Calculated properties

[vdW-DF2] rhombohedral CoNi2Zn intermetallic (R-3m), (11-20)-oriented surface, 7.5 Å thick layer: near-Fermi-level density of states (DOS, window half-width ≈ 0.2 eV) = 1.189 states/eV per atom, spin polarization near E_F = -59.58 %, highest spin magnetic moment among all atomic sites = 1.813 μ_B
[DFT-PBEsol] sillimanite (Al2SiO5) (Pnma), Cr substituting for Al (6-fold site), 1 in 8: total spin magnetic moment of the cell = 3 μ_B, highest spin magnetic moment among all atomic sites = 2.494 μ_B